First-principles data

* Cu₆F₈Sr (R-3), (0001) biaxial strain, ε = +0.75%: HSE06 calculated band gap 1.90 eV